HSE run on CuTiF6 [P4/mmm] finished: formation energy from the elements = -2.81 eV per atom
r²SCAN run on CrRh [P63/mmc] finished: formation energy from the elements = -0.06 eV per atom
GGA-PBE run on ScIr3H [Pm-3m] finished: formation energy from the elements = -0.44 eV per atom
GGA-PBE run on YTaOs2 [Fm-3m] finished: formation energy from the elements = -0.19 eV per atom
r²SCAN run on Ca2FeO4 [Cmce] finished: formation energy from the elements = -2.55 eV per atom
r²SCAN run on NdZn2 [Imma] finished: formation energy from the elements = -0.41 eV per atom
r2SCAN+rVV10 run on Na2Zn3S4 [Ibam] finished: formation energy from the elements = -1.00 eV per atom
r²SCAN run on Ir3AgZn4 [Im-3m] finished: formation energy from the elements = -0.20 eV per atom
r²SCAN run on NiPt2B [C2/m] finished: formation energy from the elements = -0.19 eV per atom
HSE run on Li2Hf3O7 [P21] finished: formation energy from the elements = -3.20 eV per atom
r²SCAN run on Re3Ru2Be [P-62m] finished: formation energy from the elements = 0.01 eV per atom
r2SCANh run on BeRuS2 [P3m1] finished: formation energy from the elements = -0.72 eV per atom
r2SCAN+rVV10 run on (Se8)(SI2)2 [P1] finished: formation energy from the elements = 0.10 eV per atom
r²SCAN run on CsLi3Cd2Se4 [P-3m1] finished: formation energy from the elements = -1.16 eV per atom
r2SCANh run on orthorhombic LuFeO3 finished: formation energy from the elements = -2.87 eV per atom
r²SCAN run on D022 HfAl3 [I4/mmm] finished: formation energy from the elements = -0.42 eV per atom